First-principles data

At the HSE06@PBE level, In₂GaAlS₆ (space group No. 187) shows a computed E_g^dir of 1.317 eV.